(001) tetragonal NiCuTe surface in P4/nmm, 11.5 Å film
functional: HSE03
calculated energy band gap: 0.00 eV

tetragonal BaMg₂AuZn in I4mm, neutral vacancy on the Ba sublattice (V(Ba)), 25-atom cell
functional: GGA-PBEsol
average DOS within approximately ±0.4 eV of the Fermi level: 0.618 states/eV per atom

BeAg2SnS4 in I-42m, (100) surface, 10.5 Å film
functional: HISS
ionization energy: 6.25 eV

NiAs-type MgTe in P63/mmc, Ge substituting for Te, 6.25% Ge
functional: WC
net μ_spin per cell: 1.958 μB
largest atomic spin magnetic moment: 0.238 μB